Computed values

| crystal | case | method | remark | result |
|---|---|---|---|---|
| CH3NH2* → CH3* + NH2* step on the Si-terminated PtSi(011) surface, indexed with b < a < c | - | harmonic transition-state theory on RPBE//rev-vdW-DF2 | - | log10 of the forward rate constant in s⁻¹ (200 °C) -4.7; log10 of the forward rate constant in s⁻¹ (300 °C) -1.5; log10 of the forward rate constant in s⁻¹ (400 °C) 0.7; log10 of the backward rate constant in s⁻¹ (300 °C, per site at unit coverages) -15.7; log10 of the reaction probability per collision from the gas (300 °C) -11.2 |
| surface reaction NH3_ads → NH2_ads + H_ads on Mo(110) with 3.6 × 10¹⁴ cm⁻² of preadsorbed Br | in-plane cell area 1.12 nm² | harmonic transition-state theory on r²SCAN+rVV10//rev-vdW-DF2 | the same calculation in rev-vdW-DF2 missed its lab check on clean surfaces' barriers | log10 of the forward rate constant in s⁻¹ (200 °C) 6.1; log10 of the forward rate constant in s⁻¹ (300 °C) 7.2; log10 of the forward rate constant in s⁻¹ (400 °C) 8.0; log10 of the backward rate constant in s⁻¹ (300 °C, per site at unit coverages) -0.7 |
| reaction RuCp2* → Ru(Cp)* + (Cp)* on Ru(0001) precovered with 7.5 H per nm² | in-plane cell area 1.59 nm² | harmonic transition-state theory on RPBE//rev-vdW-DF2 | DFT didn't follow the whole path; may be too fast, as any rise to the separated fragments isn't counted; the reactant is unbound in this method, so this means little | log10 of the forward rate constant in s⁻¹ (200 °C) -4.0; log10 of the forward rate constant in s⁻¹ (300 °C) -1.1; log10 of the forward rate constant in s⁻¹ (400 °C) 0.9 |
| bond scission of adsorbed CH3CCH that gives CH3CC* and H* on copper (111) | - | harmonic transition-state theory on rev-vdW-DF2 | this method missed its lab check on barriers | log10 of the forward rate constant in s⁻¹ (200 °C) -0.5; log10 of the forward rate constant in s⁻¹ (300 °C) 2.2; log10 of the forward rate constant in s⁻¹ (400 °C) 4.1; log10 of the backward rate constant in s⁻¹ (300 °C, per site at unit coverages) 4.6; log10 of the reaction probability per collision from the gas (300 °C) -3.0 |
| CHCC* → CH* + C2* step on the Si-terminated IrSi(011) surface, indexed with b < a < c | - | harmonic transition-state theory on r²SCAN+rVV10//rev-vdW-DF2 | the same calculation in rev-vdW-DF2 missed its lab check on barriers | log10 of the forward rate constant in s⁻¹ (200 °C) -3.7; log10 of the forward rate constant in s⁻¹ (300 °C) -0.8; log10 of the forward rate constant in s⁻¹ (400 °C) 1.2; log10 of the backward rate constant in s⁻¹ (300 °C, per site at unit coverages) 7.9 |
| reaction Co(Cp)* → Co* + (Cp)* on Co/Si-terminated CoSi2(110) | - | harmonic transition-state theory on optB88-vdW//rev-vdW-DF2 | the same calculation in rev-vdW-DF2 missed its lab check on barriers | log10 of the forward rate constant in s⁻¹ (200 °C) 11.0; log10 of the forward rate constant in s⁻¹ (300 °C) 11.5; log10 of the forward rate constant in s⁻¹ (400 °C) 11.9; log10 of the backward rate constant in s⁻¹ (300 °C, per site at unit coverages) 7.6 |
| dissociation of adsorbed CH3C(CH)CH3 into adsorbed CH3C(C)CH3 and H on Mo/N-terminated β-Mo2N(001) | - | harmonic transition-state theory on r²SCAN+rVV10//rev-vdW-DF2 | the same calculation in rev-vdW-DF2 missed its lab check on barriers | log10 of the forward rate constant in s⁻¹ (200 °C) 11.6; log10 of the forward rate constant in s⁻¹ (300 °C) 11.9; log10 of the forward rate constant in s⁻¹ (400 °C) 12.2; log10 of the backward rate constant in s⁻¹ (300 °C, per site at unit coverages) 6.6 |
| SiCl(CH3)2(a) → SiClCH3(a) + CH3(a) on the iridium (111) surface | - | harmonic transition-state theory on r²SCAN+rVV10//rev-vdW-DF2 | the same calculation in rev-vdW-DF2 missed its lab check on barriers | log10 of the forward rate constant in s⁻¹ (200 °C) 7.8; log10 of the forward rate constant in s⁻¹ (300 °C) 8.6; log10 of the forward rate constant in s⁻¹ (400 °C) 9.1; log10 of the backward rate constant in s⁻¹ (300 °C, per site at unit coverages) 4.6 |
| reaction CHNH* → CH* + NH* on Mo/Si-terminated tetragonal MoSi2(110) | - | harmonic transition-state theory on RPBE//rev-vdW-DF2 | - | log10 of the forward rate constant in s⁻¹ (200 °C) 1.3; log10 of the forward rate constant in s⁻¹ (300 °C) 3.5; log10 of the forward rate constant in s⁻¹ (400 °C) 5.0; log10 of the backward rate constant in s⁻¹ (300 °C, per site at unit coverages) -6.1 |
| the reaction Co(Cp)* → Co(cyclo[CCHCHCHCH])* + H* on Co/Si-terminated CoSi(100) | - | harmonic transition-state theory on optB88-vdW//rev-vdW-DF2 | the same calculation in rev-vdW-DF2 missed its lab check on barriers | log10 of the forward rate constant in s⁻¹ (200 °C) 3.6; log10 of the forward rate constant in s⁻¹ (300 °C) 5.1; log10 of the forward rate constant in s⁻¹ (400 °C) 6.2; log10 of the backward rate constant in s⁻¹ (300 °C, per site at unit coverages) 10.6 |
| reaction Rh(acac)2* + O* → Rh(acac)* + CH3C(O)2CHC(CH3)O* on Rh(111) | acac: acetylacetonate | harmonic transition-state theory on r²SCAN+rVV10//rev-vdW-DF2 | the same calculation in rev-vdW-DF2 missed its lab check on barriers; close to its periodic image, so may depend on the cell's size; DFT didn't follow the whole path; the slab's lower magnetic state isn't used | log10 of the forward rate constant in s⁻¹ (200 °C, per site at unit coverages) -12.2; log10 of the forward rate constant in s⁻¹ (300 °C, per site at unit coverages) -7.4; log10 of the forward rate constant in s⁻¹ (400 °C, per site at unit coverages) -4.1; log10 of the backward rate constant in s⁻¹ (300 °C, per site at unit coverages) 7.6 |
| formation of Ta(HBr)(NH2)Br2* from Ta(NH3)Br3* on the N-terminated (10-11) facet of ε-phase TaN | - | harmonic transition-state theory on r²SCAN+rVV10//rev-vdW-DF2 | the same calculation in rev-vdW-DF2 missed its lab check on barriers; only an estimate, as no saddle converged | log10 of the forward rate constant in s⁻¹ (200 °C) -7.5; log10 of the forward rate constant in s⁻¹ (300 °C) -4.1; log10 of the forward rate constant in s⁻¹ (400 °C) -1.6; log10 of the backward rate constant in s⁻¹ (300 °C) 9.5 |
| elementary step Sc(CH3)I2* + H* → ScI2* + CH4* on Al/Sc-terminated Al3Sc(111) | - | harmonic transition-state theory on optB88-vdW//rev-vdW-DF2 | the same calculation in rev-vdW-DF2 missed its lab check on barriers; the saddle is only one stage's, and another may be higher; DFT didn't follow the whole path | log10 of the forward rate constant in s⁻¹ (200 °C, per site at unit coverages) 3.7; log10 of the forward rate constant in s⁻¹ (300 °C, per site at unit coverages) 5.4; log10 of the forward rate constant in s⁻¹ (400 °C, per site at unit coverages) 6.5; log10 of the backward rate constant in s⁻¹ (300 °C, per site at unit coverages) 6.2 |
| fragmentation of surface-bound C2H5 into CH3 and CH2 adsorbates on NiSi(010) (Ni and Si in the terminating layer, unit cell edges b < a < c) | - | harmonic transition-state theory on rev-vdW-DF2 | this method missed its lab check on barriers | log10 of the forward rate constant in s⁻¹ (200 °C) -9.5; log10 of the forward rate constant in s⁻¹ (300 °C) -5.6; log10 of the forward rate constant in s⁻¹ (400 °C) -2.9; log10 of the backward rate constant in s⁻¹ (300 °C, per site at unit coverages) -9.3 |